Calculated properties

crystal & system & theory & remark & binding energy (positive if bound) relative to 4 free H atoms (Fermi level at the CBM of 4H-SiC) [eV] \\
\hline
Si vacancy with added 4 H near the interface of SiO2 on the polar faces of 4H-SiC & 0.7 Å deep in 4H-SiC, interface 1, Si-face (0001) 4H-SiC/SiO2 & HISS & one site in one model; not checked against measurements & 13.48 \\